Simulation summary

Calculations on HfCuSiAs in P4/nmm, #129 with DFT-r2SCAN yield a mean phonon frequency (Hf) of 128 cm-1, a mean phonon frequency (Cu) of 139 cm-1, a mean phonon frequency (Si) of 293 cm-1 and a mean phonon frequency (As) of 190 cm-1.

With DFT-r2SCAN, we obtain for GdY3O6 in C2, #5 a mean phonon frequency (Gd) of 147 cm-1, a mean phonon frequency (Y) of 197 cm-1 and a mean phonon frequency (O) of 397 cm-1.

Calculations on NiAs-type magnesium selenide in P63/mmc, #194 with DFT-r2SCAN yield a mean phonon frequency (Mg) of 209 cm-1 and a mean phonon frequency (Se) of 139 cm-1.

With DFT-r2SCAN, we obtain for Ba6Mg11F34 in P-1, #2 a mean phonon frequency (Ba) of 98 cm-1, a mean phonon frequency (Mg) of 359 cm-1 and a mean phonon frequency (F) of 282 cm-1.

With DFT-r2SCAN, we obtain for fergusonite praseodymium niobate a mean phonon frequency (Pr) of 144 cm-1, a mean phonon frequency (Nb) of 263 cm-1 and a mean phonon frequency (O) of 424 cm-1.

With DFT-r2SCAN, we obtain for LaCu3S3 in R-3 a mean phonon frequency (La) of 116 cm-1, a mean phonon frequency (Cu) of 103 cm-1 and a mean phonon frequency (S) of 248 cm-1.

Calculations on LaAl(PO4)2 in P-3, #147 with DFT-r2SCAN yield a mean phonon frequency (La) of 108 cm-1, a mean phonon frequency (Al) of 430 cm-1, a mean phonon frequency (P) of 663 cm-1 and a mean phonon frequency (O) of 528 cm-1.

With r²SCAN+rVV10, we obtain for ScPSe4 in C2/m, #12 a mean phonon frequency (Sc) of 207 cm-1, a mean phonon frequency (P) of 363 cm-1 and a mean phonon frequency (Se) of 139 cm-1.

Calculations on Ti4CN3 in Pm-3m, #221 with DFT-r2SCAN yield a mean phonon frequency (Ti) of 268 cm-1, a mean phonon frequency (C) of 615 cm-1 and a mean phonon frequency (N) of 529 cm-1.

With DFT-r2SCAN, we obtain for Sr2CaBN3 in P4/mmm, #123 a mean phonon frequency (Sr) of 145 cm-1, a mean phonon frequency (Ca) of 166 cm-1, a mean phonon frequency (B) of 759 cm-1 and a mean phonon frequency (N) of 432 cm-1.

With r²SCAN+U, we obtain for O3-sodium cobalt oxide a mean phonon frequency (Na) of 252 cm-1, a mean phonon frequency (Co) of 346 cm-1 and a mean phonon frequency (O) of 509 cm-1.

With r²SCAN+rVV10, we obtain for wurtzite aluminum antimonide a mean phonon frequency (Al) of 278 cm-1 and a mean phonon frequency (Sb) of 121 cm-1.

With r²SCAN+rVV10, we obtain for BaGa2As2 in P21/c, #14 a mean phonon frequency (Ba) of 79 cm-1, a mean phonon frequency (Ga) of 159 cm-1 and a mean phonon frequency (As) of 153 cm-1.

Calculations on Nb3Sb2Te5 in I-43m with DFT-r2SCAN yield a mean phonon frequency (Nb) of 202 cm-1, a mean phonon frequency (Sb) of 136 cm-1 and a mean phonon frequency (Te) of 130 cm-1.

Calculations on LiErS2 in R-3m, #166 with DFT-r2SCAN yield a mean phonon frequency (Li) of 197 cm-1, a mean phonon frequency (Er) of 108 cm-1 and a mean phonon frequency (S) of 233 cm-1.

With DFT-r2SCAN, we obtain for TlAgV2O6 in C2/c a mean phonon frequency (Tl) of 47 cm-1, a mean phonon frequency (Ag) of 78 cm-1, a mean phonon frequency (V) of 396 cm-1 and a mean phonon frequency (O) of 401 cm-1.